First-principles data

Pd5AgP (P4/mmm), indium-for-silver substitution (InAg), 1/4 substitution
functional: r²SCAN
mean density of states in a window of roughly ±0.4 eV centred on EF: 0.438 states/eV per atom

WMoNi2 (P4/mmm), niobium-for-tungsten substitution (NbW), 1/8 substitution
functional: PBEsol
mean density of states in a window of roughly ±0.4 eV centred on EF: 0.936 states/eV per atom

RuWO5 (Pmma)
functional: HSE06
mean density of states in a window of roughly ±0.4 eV centred on EF: 0.184 states/eV per atom

MgLaNi2As2 (C2/m), In substituting for Mg, 1 in 4
functional: LDA
mean density of states in a window of roughly ±0.4 eV centred on EF: 0.467 states/eV per atom

C15 TaV2 (Fd-3m)
functional: LDA
mean density of states in a window of roughly ±0.4 eV centred on EF: 1.337 states/eV per atom

Ta4AlS8 (F-43m), bromine-for-sulfur substitution (BrS) (3-fold site), 12.5% Br-doped
functional: HSE06
mean density of states in a window of roughly ±0.4 eV centred on EF: 0.023 states/eV per atom

BaMgAgGa (R3m)
functional: PBEsol+D3(BJ)
mean density of states in a window of roughly ±0.4 eV centred on EF: 0.634 states/eV per atom

LaNiRuGe2 (F222)
functional: r2SCAN+rVV10
mean density of states in a window of roughly ±0.4 eV centred on EF: 0.584 states/eV per atom

PtAu2Zn (P4mm), Al substituting for Zn, 25% Al
functional: PBEsol
mean density of states in a window of roughly ±0.4 eV centred on EF: 0.296 states/eV per atom

Zr3Ni4Si2 (P31m)
functional: HSE06
mean density of states in a window of roughly ±0.4 eV centred on EF: 0.550 states/eV per atom

Ba2GeBi5 (I4mm), neutral vacancy on the bismuth sublattice (VBi) (5-fold site), supercell of 32 atoms
functional: PBEsol
mean density of states in a window of roughly ±0.4 eV centred on EF: 0.520 states/eV per atom

AsS (C2/m), neutral S vacancy, 36-atom cell
functional: HSE06+D3(BJ)
mean density of states in a window of roughly ±0.4 eV centred on EF: 0.122 states/eV per atom